Calculated properties

| crystal | space group | method | remark | formation energy per atom [eV atom⁻¹] |
|---|---|---|---|---|
| K2CoPtF6 (potassium cobalt platinum fluoride) | #123 | DFT (r2SCAN) | doubtful: it includes the strain energy of another functional's geometry | -2.14 |